| Crystal | System | Functional | Shortest bond from adsorbate Cl to surface Pd [Å] |
|---|---|---|---|
| ClF<sub>3</sub> on the bare palladium (111) surface | coverage 0.95 per nm², reacted: split into Cl (on Pd) and 3 × F (on Pd), 3 Cl-F bonds opened | vdW-DF2 | 2.51 |